Calculated properties

PBEsol on HSE06 geometries predicts that the C–C complex (C_i–C_i) in 4H-CSi (4H polytype, charge +1, spin 1/2, about Cs symmetry, nucleus: C with 2 C at 1.32 to 1.39 Å and 1 Si at 1.78 Å, part of the defect and with the most spin) has an isotropic ¹³C hyperfine coupling a of 3.59 MHz, an axial ¹³C hyperfine coupling b (A∥ = a + 2b) of 21.8 MHz and a net spin on the atom (in its Voronoi cell) of 0.174 electrons.